First-principles data

We ran RPBE on rescaled r2SCAN geometries on F migration by the interstitial mechanism in ZrSi2 [Cmcm] (remark: not checked against measurements) and found that its classical (010) in-plane migration barrier (no ZPE) is 0.49 eV and its energy barrier to diffusion parallel to the (010) plane with zero-point vibrational energy from r2SCAN is 0.46 eV.